| Crystal | Symmetry | Theory | Result |
|---|---|---|---|
| CaZn3O4 (calcium zinc oxide) | R-3m, #166 | MACE-MPA-0+D3(BJ) (machine-learned potential) | elastic constant C44 55.02 GPa; Poisson's ratio (Hill average) 0.346; longitudinal speed of sound in a polycrystal 6.356 km/s; transverse speed of sound in a polycrystal 3.084 km/s; elastic Debye temperature 466.4 K |
| BaPbSO6 | P312, #149 | PET-MAD-S 1.6 (machine-learned potential) | elastic constant C44 36.49 GPa; Poisson's ratio (Hill average) 0.330; longitudinal speed of sound in a polycrystal 5.029 km/s; transverse speed of sound in a polycrystal 2.534 km/s; elastic Debye temperature 346.0 K |
| Sc3YAl2N6 (scandium yttrium aluminum nitride) | P-3m1, #164 | PET-OMAD-S (machine-learned potential) | elastic constant C44 125.8 GPa; Poisson's ratio (Hill average) 0.241; longitudinal speed of sound in a polycrystal 8.929 km/s; transverse speed of sound in a polycrystal 5.216 km/s; elastic Debye temperature 781.5 K |
| ordered Cs0.5Rb0.5LiS | P4mm, #99 | PET-OMat-S (machine-learned potential) | elastic constant C44 12.84 GPa; Poisson's ratio (Hill average) 0.208; longitudinal speed of sound in a polycrystal 3.334 km/s; transverse speed of sound in a polycrystal 2.024 km/s; elastic Debye temperature 225.7 K |
| Er2BiTe | R-3m | SevenNet-l3i5 (machine-learned potential) | elastic constant C44 40.39 GPa; Poisson's ratio (Hill average) 0.327; longitudinal speed of sound in a polycrystal 2.946 km/s; transverse speed of sound in a polycrystal 1.493 km/s; elastic Debye temperature 160.5 K |
| WMo2S5Te | P3m1, #156 | SevenNet-l3i5+D3(BJ) (machine-learned potential) | elastic constant C44 9.69 GPa; Poisson's ratio (Hill average) 0.327 |
| Hg3Zn2Se2Te3 | R3m | PET-OMat-S (machine-learned potential) | elastic constant C44 14.24 GPa; Poisson's ratio (Hill average) 0.321; longitudinal speed of sound in a polycrystal 2.993 km/s; transverse speed of sound in a polycrystal 1.535 km/s; elastic Debye temperature 162.1 K |
| Ca2Ag | I4/mcm | PET-OMat-S (machine-learned potential) | elastic constant C44 11.77 GPa; Poisson's ratio (Hill average) 0.302; longitudinal speed of sound in a polycrystal 3.736 km/s; transverse speed of sound in a polycrystal 1.992 km/s; elastic Debye temperature 210.0 K |
| Ir3InAl2 | P4/mmm | PET-OMat-S (machine-learned potential) | elastic constant C44 71.30 GPa; Poisson's ratio (Hill average) 0.314; longitudinal speed of sound in a polycrystal 4.755 km/s; transverse speed of sound in a polycrystal 2.478 km/s; elastic Debye temperature 335.4 K |
| ordered Hg0.75Zn0.25Se | I-42m, #121 | GAM | elastic constant C44 21.46 GPa; Poisson's ratio (Hill average) 0.317; longitudinal speed of sound in a polycrystal 2.915 km/s; transverse speed of sound in a polycrystal 1.509 km/s; elastic Debye temperature 160.8 K |
| Cs3Ag2Cl (cesium silver chloride) | P4/mmm, #123 | DFT (PBEsol) | elastic constant C44 8.54 GPa; Poisson's ratio (Hill average) 0.239; longitudinal speed of sound in a polycrystal 2.172 km/s; transverse speed of sound in a polycrystal 1.272 km/s; elastic Debye temperature 125.0 K |
| Rb2AuBr | Fm-3m | vdW-DF3-opt2 | elastic constant C44 9.68 GPa; Poisson's ratio (Hill average) 0.240; longitudinal speed of sound in a polycrystal 2.389 km/s; transverse speed of sound in a polycrystal 1.397 km/s; elastic Debye temperature 142.2 K |
| LaAu2AgZn2 | P-3m1 | MACE-MPA-0 (machine-learned potential) | elastic constant C44 22.35 GPa; Poisson's ratio (Hill average) 0.342; longitudinal speed of sound in a polycrystal 3.170 km/s; transverse speed of sound in a polycrystal 1.552 km/s; elastic Debye temperature 189.0 K |
| Ti3Zn | P63/mmc | PET-OMat-S (machine-learned potential) | elastic constant C44 50.38 GPa; Poisson's ratio (Hill average) 0.302; longitudinal speed of sound in a polycrystal 5.589 km/s; transverse speed of sound in a polycrystal 2.976 km/s; elastic Debye temperature 390.1 K |
| RbScZnBr6 (rubidium scandium zinc bromide) | P312, #149 | MACE-MPA-0 (machine-learned potential) | elastic constant C44 4.06 GPa; Poisson's ratio (Hill average) 0.317; longitudinal speed of sound in a polycrystal 2.423 km/s; transverse speed of sound in a polycrystal 1.255 km/s; elastic Debye temperature 126.2 K |
| GaAl2BN4 | I-42m, #121 | PET-OMAD-S (machine-learned potential) | elastic constant C44 201.3 GPa; Poisson's ratio (Hill average) 0.228; Vickers hardness (empirical estimate) 22.23 GPa; longitudinal speed of sound in a polycrystal 9.944 km/s; transverse speed of sound in a polycrystal 5.906 km/s; elastic Debye temperature 923.6 K |
| In4Al2As3Sb3 | P3m1, #156 | DFT (PBEsol) | elastic constant C44 20.17 GPa; Poisson's ratio (Hill average) 0.292; Vickers hardness (empirical estimate) 3.702 GPa; longitudinal speed of sound in a polycrystal 4.011 km/s; transverse speed of sound in a polycrystal 2.173 km/s; elastic Debye temperature 233.9 K |
| Ti3RuAl2 | P4/mmm | MACE-MPA-0 (machine-learned potential) | elastic constant C44 71.43 GPa; Poisson's ratio (Hill average) 0.317; longitudinal speed of sound in a polycrystal 5.922 km/s; transverse speed of sound in a polycrystal 3.066 km/s; elastic Debye temperature 406.6 K |
| Na2InScS4 (sodium indium scandium sulfide) | P-3m1, #164 | PET-MAD-S 1.6 (machine-learned potential) | elastic constant C44 18.30 GPa; Poisson's ratio (Hill average) 0.269; longitudinal speed of sound in a polycrystal 5.254 km/s; transverse speed of sound in a polycrystal 2.952 km/s; elastic Debye temperature 355.2 K |
| Rb2CdF4 (rubidium cadmium fluoride) | I4/mmm, #139 | PET-MAD-S 1.6 (machine-learned potential) | elastic constant C44 12.81 GPa; Poisson's ratio (Hill average) 0.319; longitudinal speed of sound in a polycrystal 3.903 km/s; transverse speed of sound in a polycrystal 2.011 km/s; elastic Debye temperature 250.3 K |
| ordered Hf0.5Ti1.5Cu | P4mm, #99 | PET-OMat-S (machine-learned potential) | elastic constant C44 77.05 GPa; Poisson's ratio (Hill average) 0.306; longitudinal speed of sound in a polycrystal 4.936 km/s; transverse speed of sound in a polycrystal 2.608 km/s; elastic Debye temperature 342.8 K |
| CdPb3SeTe3 | R3m, #160 | SevenNet-l3i5 (machine-learned potential) | elastic constant C44 19.75 GPa; Poisson's ratio (Hill average) 0.327; longitudinal speed of sound in a polycrystal 2.856 km/s; transverse speed of sound in a polycrystal 1.448 km/s; elastic Debye temperature 151.8 K |
| SrAl2C2 (strontium aluminum carbide) | P-3m1, #164 | PET-OMAD-S (machine-learned potential) | elastic constant C44 96.93 GPa; Poisson's ratio (Hill average) 0.172; longitudinal speed of sound in a polycrystal 7.845 km/s; transverse speed of sound in a polycrystal 4.938 km/s; elastic Debye temperature 672.3 K |
| BeCdSn2P4 (beryllium cadmium tin phosphide) | I-4, #82 | PET-OMAD-S (machine-learned potential) | elastic constant C44 44.49 GPa; Poisson's ratio (Hill average) 0.290; longitudinal speed of sound in a polycrystal 5.007 km/s; transverse speed of sound in a polycrystal 2.725 km/s; elastic Debye temperature 322.4 K |